{"compound": "Y4Bi3Te", "space_group": "I4/mmm", "method": "r2SCAN+rVV10", "450 nm reflectance [%]": 39, "550 nm reflectance [%]": 39, "633 nm reflectance [%]": 37, "650 nm reflectance [%]": 37}
{"compound": "Ba3Zn8", "space_group": "Immm", "method": "r²SCAN", "450 nm reflectance [%]": 52, "550 nm reflectance [%]": 68, "633 nm reflectance [%]": 68, "650 nm reflectance [%]": 69}
{"compound": "Nb3CoB7", "space_group": "Cmcm", "method": "r²SCAN", "450 nm reflectance [%]": 50, "550 nm reflectance [%]": 60, "633 nm reflectance [%]": 62, "650 nm reflectance [%]": 63}
{"compound": "WGe2", "space_group": "Pnma", "method": "r²SCAN", "450 nm reflectance [%]": 48, "550 nm reflectance [%]": 47, "633 nm reflectance [%]": 45, "650 nm reflectance [%]": 45}
{"compound": "Ta4NiP", "space_group": "P4/mcc", "method": "r²SCAN", "450 nm reflectance [%]": 56, "550 nm reflectance [%]": 55, "633 nm reflectance [%]": 57, "650 nm reflectance [%]": 57}
{"compound": "CaAgAu2Ga2", "space_group": "P-3m1", "method": "r²SCAN", "450 nm reflectance [%]": 57, "550 nm reflectance [%]": 66, "633 nm reflectance [%]": 63, "650 nm reflectance [%]": 63}
{"compound": "Mg5Ga2Sn2", "space_group": "Cmce", "method": "r²SCAN", "450 nm reflectance [%]": 73, "550 nm reflectance [%]": 75, "633 nm reflectance [%]": 77, "650 nm reflectance [%]": 77}
{"compound": "TmCd3", "space_group": "Cmcm", "method": "r²SCAN", "450 nm reflectance [%]": 55, "550 nm reflectance [%]": 59, "633 nm reflectance [%]": 61, "650 nm reflectance [%]": 62}
{"compound": "Ti2RhGa", "space_group": "F-43m", "method": "r²SCAN", "450 nm reflectance [%]": 56, "550 nm reflectance [%]": 58, "633 nm reflectance [%]": 56, "650 nm reflectance [%]": 55}
{"compound": "AuZn11In", "space_group": "C2/m", "method": "r²SCAN", "450 nm reflectance [%]": 84, "550 nm reflectance [%]": 84, "633 nm reflectance [%]": 84, "650 nm reflectance [%]": 83}
{"compound": "ScMgPt2Al2", "space_group": "P-3m1", "method": "r²SCAN", "450 nm reflectance [%]": 44, "550 nm reflectance [%]": 51, "633 nm reflectance [%]": 58, "650 nm reflectance [%]": 59}
{"compound": "TiNi2ZnAl4", "space_group": "I4/mmm", "method": "r²SCAN", "450 nm reflectance [%]": 48, "550 nm reflectance [%]": 49, "633 nm reflectance [%]": 50, "650 nm reflectance [%]": 51}
{"compound": "ScPtZn4", "space_group": "Pmma", "method": "r²SCAN", "450 nm reflectance [%]": 55, "550 nm reflectance [%]": 55, "633 nm reflectance [%]": 59, "650 nm reflectance [%]": 59}
{"compound": "Y3Te4", "space_group": "I4/mmm", "method": "r2SCAN+rVV10", "450 nm reflectance [%]": 28, "550 nm reflectance [%]": 27, "633 nm reflectance [%]": 30, "650 nm reflectance [%]": 29}
{"compound": "SrPd4Ga2Al", "space_group": "R-3m", "method": "r²SCAN", "450 nm reflectance [%]": 47, "550 nm reflectance [%]": 62, "633 nm reflectance [%]": 73, "650 nm reflectance [%]": 74}
{"compound": "RhPd2Bi4", "space_group": "C2/m", "method": "r²SCAN", "450 nm reflectance [%]": 58, "550 nm reflectance [%]": 63, "633 nm reflectance [%]": 67, "650 nm reflectance [%]": 68}